Task: estimate the r2SCAN+rVV10 with HSE06 band edges result for Fm-3m LiCl(100) on Fd-3m Ge(100).
Answer: E_v(film) - E_v(substrate) -3.58 eV and E_c(film) - E_c(substrate) 3.64 eV

Q: What does r2SCAN+rVV10 give for a cubic CdSe (100)/tetragonal ZnSnAs2 (100) heterostructure, fit 3 (remark: not checked against measurements)?
A: The E_v(film) - E_v(substrate) is -0.65 eV and the E_c(film) - E_c(substrate) is 0.00 eV.

Task: estimate the r2SCAN+rVV10 with HSE06 band edges result for a cubic LaAlO3 (110)/pyrochlore Ca2Nb2O7 (110) heterostructure.
Answer: E_v(film) - E_v(substrate) -0.52 eV and E_c(film) - E_c(substrate) 1.42 eV

Q: What does r2SCAN+rVV10 with HSE06 band edges give for a rhombohedral RbNdS2 (0001)/hexagonal CaP (10-10) heterostructure (remark: 4f levels left out)?
A: The E_v(film) - E_v(substrate) is 0.01 eV and the E_c(film) - E_c(substrate) is 2.06 eV.

Q: What does r2SCAN+rVV10 with HSE06 band edges give for a tetragonal MnF2 (101)/rhombohedral CuInO2 (01-12) heterostructure?
A: The E_v(film) - E_v(substrate) is -1.03 eV and the E_c(film) - E_c(substrate) is 2.10 eV.

Task: estimate the r2SCAN+rVV10 with HSE06 band edges result for a tetragonal ZnSiAs2 (110)/chalcopyrite MgGeP2 (110) heterostructure (remark: not checked against measurements).
Answer: E_v(film) - E_v(substrate) 0.72 eV and E_c(film) - E_c(substrate) 0.33 eV

Task: estimate the r2SCAN+rVV10 with HSE06 band edges result for a tetragonal ZrO2 (001)/rhombohedral GeTe (11-20) heterostructure.
Answer: E_v(film) - E_v(substrate) -4.30 eV and E_c(film) - E_c(substrate) 0.69 eV

Q: What does r2SCAN+rVV10 with HSE06 band edges give for I-4 Cu2ZnSnSe4(100) on Amm2 BaTiO3(100)?
A: The E_v(film) - E_v(substrate) is 1.38 eV and the E_c(film) - E_c(substrate) is -1.38 eV.